## melt-quenched amorphous InGaZnO<sub>4</sub> (quench rate 3 K/ps), Zn atom (neighbours O at 1.92, 1.99, 2.01 and 2.25 Å; nearest metal Zn at 3.04 Å; 3.04 Å from the defect) at an O vacancy (charge +2; the missing O was bonded to 1 In, 1 Ga and 2 Zn; nearest metals Zn at 1.8 Å, Zn at 1.8 Å, Ga at 2.7 Å, In at 3.0 Å and Zn at 3.0 Å)
HSE06 ΔSCF on r²SCAN geometries results
remark: not checked against measurements; a learned potential made the glass; includes a lasting rearrangement of the glass; without the cell's charged background, about 0.2 eV higher per unit of positive charge
ΔBE(Zn 2p) relative to the Zn mean in the defect-free film: 0.76 eV

## amorphous Ga-Zn-O with Ga:Zn = 1:5, metal atom (of those within 4 Å) whose 1s level changes most at an O vacancy (charge +2)
HSE06 ΔSCF on r²SCAN geometries results
remark: not checked against measurements; a learned potential made the glass; without the cell's charged background, about 0.2 eV higher per unit of positive charge; some sites include a lasting rearrangement of the glass
Zn 2p binding energy minus its mean value in the defect-free film (averaged over 7 Zn sites): 0.85 eV
ΔE<sub>B</sub>(Zn 2p) relative to the Zn average in the defect-free film (minimum of 7 Zn sites): -0.19 eV
Zn 2p core-level binding energy shift relative to the Zn average in the defect-free film (maximum over 7 sites where the atom is Zn): 1.36 eV

## amorphous In-Zn-O with In:Zn = 1:5, Zn atom (with a share of the trapped electrons; neighbours O at 2.01, 2.05 and 2.21 Å; nearest metal Zn at 2.68 Å; 2.54 Å from the defect) at interstitial H (charge -1; as a hydroxyl; nearest metals In at 2.3 Å, Zn at 2.4 Å, Zn at 2.5 Å, Zn at 2.5 Å and Zn at 2.6 Å)
r²SCAN ΔSCF results
remark: not checked against measurements; a learned potential made the glass; metals trap two of the electrons, and in HSE06 such forms are almost never as stable as charge +1; without the cell's charged background, about 0.2 eV higher per unit of positive charge
ΔBE(Zn 2p) relative to the Zn mean in the defect-free film: 0.52 eV

## amorphous In-Ga-Zn oxide (In:Ga:Zn = 1:1:2), Zn atom (neighbours O at 2.05, 2.06, 2.07, 2.10 and 2.31 Å; nearest metal Zn at 2.82 Å), defect-free, quenched sample 5
LAK ΔSCF on r²SCAN geometries results
remark: not checked against measurements; a learned potential made the glass
ΔBE(Zn 2p) relative to the Zn mean in the defect-free film: 0.44 eV